Computed values

1. Al1 Mn3 Zn2 (110) (P4/mmm, No. 123), thickness t = 5.8 Å: PBE workfunction 4.29 eV
2. ordered Sc0.6Al0.4N (110) (I4/mmm, No. 139), thickness t = 6.5 Å: PBE (remark: doubtful: it includes the strain energy of another functional's geometry) surface energy γ 1.00 J/m²
3. rutile VO2 (P42/mnm), (001) surface, 5.6 Å film: vdW-DF-cx workfunction 4.71 eV; vs experimental value: VO2 (P21/c): work function = 4.81 eV
4. Ge2 Si6 V1 W3 (C2/m, No. 12): PBE mean density of states in a window of roughly ±0.4 eV centred on E_F 0.256 states/eV per atom